Simulation summary

| Crystal | Symmetry | Case | Theory | Remark | Result |
|---|---|---|---|---|---|
| Ca3CuN2O | P4/mmm | - | v2-sregTM | - | density of states N(E) averaged over approximately EF ± 0.2 eV 0.548 states/eV per atom |
| RhNiAgTi3 | #38 | - | r2SCAN | - | density of states N(E) averaged over approximately EF ± 0.2 eV 1.232 states/eV per atom |
| CaAu5Ga2 | #71 | - | OFR2 | - | density of states N(E) averaged over approximately EF ± 0.2 eV 0.381 states/eV per atom |
| YFe2Ge2 | #139 | +0.75% biaxial strain in the (001) plane | LDA (VWN) | - | density of states N(E) averaged over approximately EF ± 0.2 eV 1.026 states/eV per atom; near-EF spin polarization -16.69 %; largest single-site spin moment (m_max) 0.151 μB |
| Ti3Mo2Al | #123 | - | r²SCAN+SOC | - | density of states N(E) averaged over approximately EF ± 0.2 eV 0.957 states/eV per atom |
| Ti3Mo | #139 | - | r2SCAN | doubtful: the average over energy may be far from the value at the Fermi level itself, and can even change the other way | density of states N(E) averaged over approximately EF ± 0.2 eV 1.331 states/eV per atom |
| Ir7Pt | #42 | +3% uniaxial strain along [001], other dimensions held | PBEsol | - | density of states N(E) averaged over approximately EF ± 0.2 eV 1.344 states/eV per atom; E_strain 22.91 meV/atom; σ (uniaxial, tension positive) 16.24 GPa |
| FeCo2Ga | Fm-3m | at 3 GPa | PBEsol | - | density of states N(E) averaged over approximately EF ± 0.2 eV 0.289 states/eV per atom; ⟨vF⟩ 5.877 10⁵ m/s; near-EF spin polarization 51.51 %; largest single-site spin moment (m_max) 2.707 μB |
| Hf2CS MAX phase | #194 | - | PBEsol | - | density of states N(E) averaged over approximately EF ± 0.2 eV 0.174 states/eV per atom |
| C15 HfW2 | Fd-3m | - | HISS | - | density of states N(E) averaged over approximately EF ± 0.2 eV 0.242 states/eV per atom |
| PtAu2AgIn2 | #160 | - | BLYP | - | density of states N(E) averaged over approximately EF ± 0.2 eV 0.379 states/eV per atom |
| TaCu5 | #189 | - | WC | - | density of states N(E) averaged over approximately EF ± 0.2 eV 0.431 states/eV per atom |
| Mg3Cu2Zn | Cmmm | - | r2SCAN | - | density of states N(E) averaged over approximately EF ± 0.2 eV 0.287 states/eV per atom |
| V3Al2C2N3 | #160 | on the lattice of V3Cr2C2N3 | LDA | - | density of states N(E) averaged over approximately EF ± 0.2 eV 0.405 states/eV per atom |
| LaAgGa | #194 | - | r2SCAN | - | density of states N(E) averaged over approximately EF ± 0.2 eV 0.898 states/eV per atom |
| Mg2SnHg2S5 | #160 | at 4 GPa | PBEsol | - | density of states N(E) averaged over approximately EF ± 0.2 eV 0.142 states/eV per atom |